OH-terminated α-cristobalite SiO$_2$(101) with 4.9 OH nm⁻² as single silanols, reaction O-Sn(NMe2)3* + H2 → O-SnH(NMe2)2* + HNMe2 (co-reactant's ligand exchange; following O-H* + Sn(NMe2)4 → O-Sn(NMe2)3* + HNMe2; the grafted Sn is bonded to one O of the surface), periodic cell with a 1.63 nm² cross section / r2SCAN+rVV10 (remark: this method missed its lab check on barriers) / barrier height ΔE‡ referenced to the adsorbed reactant state: 0.74 eV / saddle-point energy relative to the reactant asymptote: 0.63 eV / reverse energy barrier from the product state before desorption: 1.30 eV / effective barrier with desorption included (largest climb from any state to a later one along the reaction path): 0.74 eV